hexagonal MoSSe (P-6m2, hexagonal), uniaxial strain ∥ [11-20]: +3%, transverse dimensions constant by GFN1-xTB (tight binding) (remark: doubtful: it relaxed to a cell whose proportions differ from the given one's by over 8%) → electron effective mass 0.81 m_e
PtPdSnSi (Pmc21) by PBEsol → density of states within about 0.2 eV of the Fermi level 0.249 states/eV per atom
monoclinic WMo3S6Se2 (Cm, monoclinic), P = 6 GPa by HSE06@PBE → calculated smallest direct gap 1.873 eV
trigonal GeSi9C2 (P3m1, trigonal), (0001) plane strained biaxially by +2.25%, remaining dimensions unchanged by GFN1-xTB (tight binding) → density of states within about 0.4 eV of the Fermi level 0.071 states/eV per atom, energy relative to the unstrained cell 13.14 meV/atom, mean in-plane stress, positive in tension 5.178 GPa
B3Al2P5 (C2) by PBE → formation energy -0.3 eV/atom
AgCuNiSn (Pmm2) by PET-OMat-S (machine-learned potential) (remark: without LO-TO splitting) → highest zone-center phonon 203 cm-1
delta-NbN by r2SCAN → density of states within about 0.2 eV of the Fermi level 0.433 states/eV per atom, mean Fermi velocity 8.988 10⁵ m/s
monoclinic Sc2Sb2S3Te3 (Cm, monoclinic) by PET-OMat-S+D3(BJ) (machine-learned potential) → formation energy -0.9 eV/atom
tetragonal Fe2CoPd (P4/mmm, tetragonal), keeping the Fe2CoNi lattice by PET-OMat-S (machine-learned potential) → lowest optical phonon at the zone centre (negative if imaginary) 179.8 cm⁻¹
InGa3Al2P6 (P-4m2) by PBEsol → volume 21 Å³/atom
trigonal IrTe2 (P-3m1, trigonal), -0.75% (11-20) biaxial strain by r2SCAN+D3(BJ) → density of states within about 0.2 eV of the Fermi level 0.538 states/eV per atom, mean Fermi velocity 6.091 10⁵ m/s, energy relative to the unstrained cell 0.751 meV/atom, mean in-plane stress, positive in tension -0.718 GPa
orthorhombic Si2GeSn (Pmm2, orthorhombic), shear strain of +3% between the [100] and [001] directions by GFN1-xTB (tight binding) → lowest optical phonon at the zone centre (negative if imaginary) 57.48 cm⁻¹
tetragonal WNbCo6 (P4/mmm, tetragonal), +3.6% (001) biaxial strain by r2SCAN → strain normal to the (001) plane -3.331 %
orthorhombic CaZrSn2Si2 (Imm2, orthorhombic) by PET-OMat-S (machine-learned potential) → formation energy -0.2 eV/atom
Zr3Mo4CrN8 (P3m1), +1.6% uniaxial strain along [0001] by PBEsol (remark: doubtful) → volume 10 Å³/atom
anti-Ruddlesden–Popper Ca4Bi2O by PET-OMAD-S (machine-learned potential) → lowest optical phonon at the zone centre (negative if imaginary) 59.70 cm⁻¹